Calculations on the (11-20) surface plane of indium gallium zinc oxide (InGaZnO4) in R3m, No. 160 (8.3 Å film) with PBE yield an ionization potential (IP) of 6.10 eV.
Calculations on the (110) surface plane of tetragonal germanium disulphide in I-42d, No. 122 (5.9 Å film) with PBEsol yield an ionization potential (IP) of 6.59 eV.